DFT results

[r2SCAN+rVV10 on rev-vdW-DF2 geometries] unmodified nickel (111), ordered monolayer of the phosphonic acid C12H27O3P (R-PO(OH)2 → RPO3H* + ½ H2, R = dodecyl), 4.81 molecules per nm², 1 per cell (remark: this kind of calculation missed its lab check; such changes were mostly too negative): coating-induced work function change = -1.18 eV
[optB88-vdW on rev-vdW-DF2 geometries] unmodified aluminum (111), ordered monolayer of the phosphonic acid C11H25O3P (R-PO(OH)2 → RPO3H* + ½ H2, R = undecyl), 4.15 molecules per nm², 2 per cell (remark: this kind of calculation missed its lab check; such changes were mostly too negative; noisy by about 0.05 eV; a thicker slab binds a little more weakly): coating-induced work function change = -1.70 eV
[r2SCAN+rVV10 on rev-vdW-DF2 geometries] unmodified copper (100), ordered monolayer of the phosphonic acid C11H23O3P (R-PO(OH)2 → RPO3H* + ½ H2, R = undec-10-enyl), 4.51 molecules per nm², 2 per cell (remark: this kind of calculation missed its lab check; such changes were mostly too negative): coating-induced work function change = -0.59 eV
[r2SCAN+rVV10 on rev-vdW-DF2 geometries] unmodified iridium (111), ordered monolayer of the thiol C11H22S (R-SH → RS* + ½ H2, R = undec-10-enyl), 5.24 molecules per nm², 1 per cell (remark: this kind of calculation missed its lab check; such changes were mostly too negative): coating-induced work function change = -1.89 eV
[rev-vdW-DF2] bare Au(111), ordered monolayer of the phosphonic acid C7H9O3P (R-PO(OH)2 → RPO3H* + ½ H2, R = benzyl), 3.92 molecules per nm², 2 per cell (remark: this kind of calculation missed its lab check; such changes were mostly too negative; without the herringbone reconstruction): coating-induced work function change = -0.68 eV
[rev-vdW-DF2] Si(110) with a full monolayer of atomic H in atop positions, ordered monolayer of the alkene C8H8 (Si-H* + R-CH=CH2 → Si-CH2CH2R*, R = phenyl), 4.79 molecules per nm², 2 per cell (remark: this kind of calculation missed its lab check; such changes were mostly too negative): vacuum level shift ΔE_vac on coating, excluding band bending = -0.57 eV
[rev-vdW-DF2] bare anatase TiO2(101), ordered monolayer of the thiol C6HF5S (R-SH → RS* + H*, R = pentafluorophenyl, H* on a surface anion), 2.58 molecules per nm², 1 per cell (remark: this kind of calculation missed its lab check; such changes were mostly too negative): vacuum level shift ΔE_vac on coating, excluding band bending = 0.35 eV
[optB88-vdW on rev-vdW-DF2 geometries] bare Rh(111), ordered monolayer of the phosphonic acid C6H2F5O3P (R-PO(OH)2 → RPO3H* + ½ H2, R = pentafluorophenyl), 4.02 molecules per nm², 2 per cell (remark: this kind of calculation missed its lab check; such changes were mostly too negative; noisy by about 0.05 eV): coating-induced work function change = -0.34 eV
[r2SCAN+rVV10 on rev-vdW-DF2 geometries] unmodified platinum (111), ordered monolayer of the alkyne C20H38 (R-C≡CH → RCC* + ½ H2, R = octadecyl), 4.28 molecules per nm², 2 per cell (remark: this kind of calculation missed its lab check; such changes were mostly too negative; includes a rearrangement of the surface): coating-induced work function change = -2.19 eV
[rev-vdW-DF2] bare β-Ga2O3(010), ordered monolayer of the thiol C8H18S (R-SH → RS* + H*, R = octyl, H* on a surface anion), 1.46 molecules per nm², 1 per cell (remark: this kind of calculation missed its lab check; such changes were mostly too negative): vacuum level shift ΔE_vac on coating, excluding band bending = -1.31 eV
[r2SCAN+rVV10 on rev-vdW-DF2 geometries] bare wurtzite ZnO(10-10), ordered monolayer of the carboxylic acid C9H18O2 (R-COOH → RCOO* + H*, R = octyl, H* on a surface anion), 2.98 molecules per nm², 1 per cell (remark: this kind of calculation missed its lab check; such changes were mostly too negative): vacuum level shift ΔE_vac on coating, excluding band bending = -0.73 eV
[r2SCAN+rVV10 on rev-vdW-DF2 geometries] bare NiAl(110) surface, ordered monolayer of the thiol C10H5F17S (R-SH → RS* + ½ H2, R = 1H,1H,2H,2H-perfluorodecyl), 2.47 molecules per nm², 2 per cell (remark: this kind of calculation missed its lab check; such changes were mostly too negative): coating-induced work function change = -0.02 eV
[optB88-vdW on rev-vdW-DF2 geometries] bare α-Al2O3(0001), ordered monolayer of the thiol C7H8S (R-SH → RS* + H*, R = benzyl, H* on a surface anion), 3.41 molecules per nm², 2 per cell (remark: this kind of calculation missed its lab check; such changes were mostly too negative): vacuum level shift ΔE_vac on coating, excluding band bending = -0.09 eV
[BEEF-vdW on rev-vdW-DF2 geometries] bare GaN(10-10), ordered monolayer of the alcohol C4H10O (R-OH → RO* + H*, R = butyl, H* on a surface anion), 2.43 molecules per nm², 2 per cell (remark: this kind of calculation missed its lab check; such changes were mostly too negative): vacuum level shift ΔE_vac on coating, excluding band bending = -0.40 eV
[r2SCAN+rVV10 on rev-vdW-DF2 geometries] bare AlN(10-10) surface, ordered monolayer of the thiol C6H6S (R-SH → RS* + H*, R = phenyl, H* on a surface anion), 2.59 molecules per nm², 2 per cell (remark: this kind of calculation missed its lab check; such changes were mostly too negative): vacuum level shift ΔE_vac on coating, excluding band bending = -0.61 eV
[optB88-vdW on rev-vdW-DF2 geometries] bare monoclinic ZrO2(001), ordered monolayer of the amine C10H6F17N (R-NH2 → RNH2*, R = 1H,1H,2H,2H-perfluorodecyl), 2.48 molecules per nm², 2 per cell (remark: this kind of calculation missed its lab check; such changes were mostly too negative; the surface may rebuild to a lower form; includes a rearrangement of the surface): vacuum level shift ΔE_vac on coating, excluding band bending = -0.79 eV
[optB88-vdW on rev-vdW-DF2 geometries] bare RuAl(110) surface, ordered monolayer of the carboxylic acid C13H23F3O2 (R-COOH → RCOO* + ½ H2, R = 12,12,12-trifluorododecyl), 3.19 molecules per nm², 2 per cell (remark: this kind of calculation missed its lab check; r2SCAN+rVV10's magnetism here may be an artefact; such changes were mostly too negative; noisy by about 0.05 eV): coating-induced work function change = -0.40 eV
[BEEF-vdW on rev-vdW-DF2 geometries] bare TiN(100) surface, ordered monolayer of the phosphonic acid C11H25O4P (R-PO(OH)2 → RPO3H* + ½ H2, R = 11-hydroxyundecyl), 3.74 molecules per nm², 1 per cell (remark: this kind of calculation missed its lab check; such changes were mostly too negative): coating-induced work function change = 1.17 eV
[optB88-vdW on rev-vdW-DF2 geometries] bare tetragonal SrTiO3(001), TiO2-ended, ordered monolayer of the amine C8H19N (R-NH2 → RNH2*, R = octyl), 4.95 molecules per nm², 3 per cell (remark: this kind of calculation missed its lab check; such changes were mostly too negative): vacuum level shift ΔE_vac on coating, excluding band bending = -2.89 eV
[optB88-vdW on rev-vdW-DF2 geometries] unmodified silver (111), ordered monolayer of the thiol C11H24OS (R-SH → RS* + ½ H2, R = 11-hydroxyundecyl), 5.56 molecules per nm², 2 per cell (remark: this kind of calculation missed its lab check; without the metal adatoms that real thiolates bind; such changes were mostly too negative; noisy by about 0.05 eV): coating-induced work function change = 0.45 eV